R-phase FeBiO3 (gap: G0W0, wavelength: 193, thickness: 500) was studied in r2SCAN with independent particles and G0W0's gap, where absorption reaches 1 per μm (remark: by direct transitions alone, 0.14 eV above the indirect gap), where its photon energy at which the absorption coefficient reaches 1 μm⁻¹ equals 2.99 eV. LaMn4Al8 (I4/mmm) was studied in DFT (r2SCAN), where its calculated band gap equals 0.00 eV. Within DFT (r2SCAN), the (001) GaCaP surface (Pnma) is found to have a surface energy of 0.76 J m-2. Within DFT (PBEsol), Pt4Y (Imma) is found to have a net spin moment of 0.00 μB/atom.